## individual Cu atom on an uncovered InAs(110) substrate
PBEsol results
remark: the same calculation in r2SCAN+rVV10 missed its lab check on barriers; the adatom is metastable, as it's lower once it enters or rearranges the surface
hopping barrier along the easiest diffusion direction: 0.265 eV
second-lowest directional hopping barrier for surface diffusion: 0.988 eV

## baddeleyite (O$_{2}$Zr), Ta replacing Zr (Ta$_{\mathrm{Zr}}$), charge +1, atom: Zr with 7 O at 2.05 to 2.25 Å, 3.9 Å from the defect
r²SCAN results
ground-state q$_{Bader}$(Zr): 2.67 e
Δq$_{Bader}$(Zr) relative to the pristine bulk: 0.01 e

## decomposition of surface-bound RuO$_{3}$ to surface-bound RuO$_{2}$ and O on Ru(0001) with 5.9 coadsorbed N atoms per nm², periodic surface cell of 1.02 square nanometres
rev-vdW-DF2 results
remark: this method puts whole depositions too far uphill
Δ$_{r}$E for separately adsorbed species: -0.38 eV

## GaN, H interstitial defect (H$_{\mathrm{i}}$), in the q = +1 charge state
HSE06 results
minimum hydrogen–nitrogen separation r$_{min}$: 1.01 Å
minimum hydrogen–gallium separation r$_{min}$: 1.93 Å
hydrogen–gallium separation for the 2nd through 4th closest neighboring gallium atoms: 2.39 Å

## the gas-phase ion-pair formation e⁻ + SiH → Si⁺ + H⁻ + e⁻
ωB97M-V//ωB97X-D3(BJ) results
remark: not checked against measurements
thermochemical threshold at 0 K: 10.23 eV

## copper (111) (clean starting surface, added chlorine coverage 4.6 nm⁻²), recoil ejection of Cl from the surface, Cl knocked outward at 0° to the surface normal, no atom higher, 3 Cl-Cu bonds to the substrate, 0.66 nm² supercell at 0 K
r²SCAN results
mean length of its Cl-Cu bonds to the surface (before the kick): 2.37 Å
Bader charge on the kicked Cl atom before the kick: -0.52 e
average net atomic charge (Bader) per Cu atom bonded to it before the recoil is applied: 0.14 e

## amorphous indium gallium zinc oxide with an atomic ratio of In:Ga:Zn = 10:1:1, O atom (bonded to 3 In; 3.83 Å from the defect) at interstitial H (charge +1; as a hydroxyl; nearest metals In at 2.6 Å, In at 2.7 Å, In at 2.7 Å, Ga at 2.9 Å and In at 3.0 Å)
LAK on r2SCAN geometries results
remark: such values missed their lab check; a learned potential made the glass
¹⁷O quadrupolar coupling constant C_Q: 2.02 MHz

## beta-Si3N4 in P63/m, Ti on Si's site next to interstitial H, charge -2, Cs symmetry, local vibrational mode: the 5th highest of 7, mostly of atoms other than the defect's H
r²SCAN results
proportion of the vibrational mode's kinetic energy carried by an N neighbour 2.14 Å away from the H of the defect (greater share of 2 such neighbours): 0.35
mode kinetic energy fraction on N at 2.14 Å from the defect H atom (lower value of 2 such neighbors): 0.33
normalised kinetic energy distribution (KED) weight of the Si atom contributing more to the mode out of 2 nearby: 0.06
mode kinetic energy fraction on the smaller contributor of 2 nearby Si atoms: 0.05
kinetic energy distribution (KED) fraction for the H atom in the defect: 0.05
squared amplitude of the normalized mass-weighted eigenvector on a Si atom 1.75 Å from the defect H: 0.04